Computed values

1. MoSi2 (I4/mmm), vanadium diffusion via vacancies, Mo-site substitutional–vacancy pair, vacancy also on the Mo site: RPBE on r2SCAN geometries (remark: the same calculation in r2SCAN missed its lab check; may not be converged with the cell's size; an upper bound) activation energy of diffusion at a fixed vacancy concentration 5.81 eV
2. RuTi (Pm-3m), Zn migration by the vacancy mechanism, on Ti's site, paired with a vacancy of Ti: DFT-r2SCAN (remark: this method missed its lab check; may not be converged with the cell's size; an upper bound) activation energy of diffusion at a fixed vacancy concentration 2.93 eV
3. NbB2 (P6/mmm), Ti diffusion via vacancies, Nb-site substitutional–vacancy pair, vacancy also on the Nb site: optB86b-vdW on r2SCAN geometries (remark: the same calculation in r2SCAN missed its lab check) activation energy of diffusion at a fixed vacancy concentration 6.04 eV
4. TaN (P-62m), Os diffusion via vacancies, Ta-site substitutional–vacancy pair, vacancy also on the Ta site: optB86b-vdW on r2SCAN geometries (remark: the same calculation in r2SCAN missed its lab check; may not be converged with the cell's size) activation energy of diffusion at a fixed vacancy concentration 3.37 eV
5. Ti2CN (I4_1/amd), Sb diffusion via vacancies, ordered alloy, substitutional on the Ti site, paired with a Ti vacancy: PBEsol on r2SCAN geometries (remark: the same calculation in r2SCAN missed its lab check) activation energy of diffusion at a fixed vacancy concentration 4.09 eV
6. NbN (P-6m2), Bi diffusion via vacancies, Nb-site substitutional–vacancy pair, vacancy also on the Nb site: DFT-r2SCAN (remark: this method missed its lab check) activation energy of diffusion at a fixed vacancy concentration 2.53 eV
7. NiSi2 (Fm-3m), Mo migration by the vacancy mechanism, on Ni's site, paired with a vacancy of Ni: DFT-r2SCAN (remark: this method missed its lab check; an upper bound) activation energy of diffusion at a fixed vacancy concentration 3.32 eV
8. Ni2Al3 (P-3m1), Pt diffusion via vacancies, Al-site substitutional–vacancy pair, vacancy also on the Al site: RPBE on r2SCAN geometries (remark: the same calculation in r2SCAN missed its lab check; an upper bound) activation energy of diffusion at a fixed vacancy concentration 0.88 eV
9. RhAl (Pm-3m), Pd diffusion via vacancies, Al-site substitutional–vacancy pair, vacancy also on the Al site: PBEsol on r2SCAN geometries (remark: the same calculation in r2SCAN missed its lab check; may not be converged with the cell's size; an upper bound) activation energy of diffusion at a fixed vacancy concentration 3.15 eV
10. ZrB2 (P6/mmm), Ir diffusion via vacancies, Zr-site substitutional–vacancy pair, vacancy also on the Zr site: optB86b-vdW on r2SCAN geometries (remark: the same calculation in r2SCAN missed its lab check; may not be converged with the cell's size) activation energy of diffusion at a fixed vacancy concentration 4.07 eV
11. Ni3Si (Pm-3m), Zn diffusion via vacancies, Ni-site substitutional–vacancy pair, vacancy also on the Ni site: DFT-r2SCAN (remark: this method missed its lab check; an upper bound) activation energy of diffusion at a fixed vacancy concentration 0.97 eV
12. CoSi2 (Fm-3m), Be diffusion via vacancies, Si-site substitutional–vacancy pair, vacancy also on the Si site: optB86b-vdW on r2SCAN geometries (remark: the same calculation in r2SCAN missed its lab check; an upper bound) activation energy of diffusion at a fixed vacancy concentration 1.45 eV
13. HfC (Fm-3m), Nb diffusion via vacancies, Hf-site substitutional–vacancy pair, vacancy also on the Hf site: DFT-r2SCAN (remark: this method missed its lab check) activation energy of diffusion at a fixed vacancy concentration 5.96 eV
14. V2N (P-31m), Ir diffusion via vacancies, V-site substitutional–vacancy pair, vacancy also on the V site: DFT-r2SCAN (remark: this method missed its lab check) activation energy of diffusion at a fixed vacancy concentration 2.09 eV
15. NbC (Fm-3m), Ta migration by the vacancy mechanism, on Nb's site, paired with a vacancy of Nb: PBEsol on r2SCAN geometries (remark: the same calculation in r2SCAN missed its lab check; the ideal crystal is unstable in this method) activation energy of diffusion at a fixed vacancy concentration 5.49 eV
16. Mo2C (Pbcn), Sn diffusion via vacancies, on the Mo site, paired with a V_Mo, axes a < c < b: PBEsol on r2SCAN geometries (remark: the same calculation in r2SCAN missed its lab check) activation energy of diffusion at a fixed vacancy concentration 2.50 eV